Simulation summary

ErPdP [Pnma] / r²SCAN / B0: 130 GPa
TlPuSn2Br8 [P2/m] / r2SCAN+rVV10 shifted to the HSE06 gap / refractive index at 589 nm at 40° to the c axis: 2.09 / refractive index for 589 nm light polarised parallel to the b-axis: 2.10 / n (λ = 589 nm, E at 40° to a): 2.14
SrRh6Sb4 [P-6m2] / r²SCAN / imaginary dielectric function ε2 (interband only) at 3 eV: 12 / imaginary dielectric function ε2 (interband only) at 5 eV: 7.3
C26H34N8NiO6S2 [P-1] / r2SCAN+rVV10 / shortest C–S bond length: 1.63 angstrom / shortest N–Ni bond length: 2.05 angstrom
Cs3RbHg2Cl8 [P-3m1] / r2SCAN+rVV10 / distance to the convex hull: 76 meV/atom / atomization energy per atom: 2.74 eV/atom / calculated density: 3.84 g/cc / E_form (SOC): -1.662 eV/atom
Sc2AuAlC [P4/mmm] / r²SCAN / wavelength of the reflectance dip: 450 nm / R_min at the reflectivity dip: 43 %
ErMo2Al4 [I4/mmm] / r²SCAN / C11: 256 GPa / C12: 105 GPa / C13: 60.1 GPa / C33: 328 GPa / C44: 79.9 GPa / C66: 116 GPa
Ba2ZrTcO6 [Fm-3m] / r²SCAN / mean Bader atomic volume of barium: 21.6 Å3 / mean Bader atomic volume of zirconium: 9.9 Å3 / mean Bader atomic volume of technetium: 10.4 Å3 / mean Bader atomic volume of oxygen: 12.7 Å3
LaMg2Ru [Pnma] / r²SCAN / E_f: -0.21 eV/atom
Y2Zn5Sn [Cmcm] / r²SCAN / mean atoms-in-molecules (AIM) charge on Y: 1.65 e / mean atoms-in-molecules (AIM) charge on Zn: -0.41 e / mean atoms-in-molecules (AIM) charge on Sn: -1.26 e
Y4Ni3RuSi4 [P-4m2] / r²SCAN / mean Bader atomic volume of yttrium: 16.8 Å3 / mean Bader atomic volume of nickel: 13.7 Å3 / mean Bader atomic volume of ruthenium: 19.1 Å3 / mean Bader atomic volume of silicon: 21.9 Å3
Y2VNi9 [P4/mmm] / r²SCAN / density of states at the Fermi level: 0.32 per eV per atom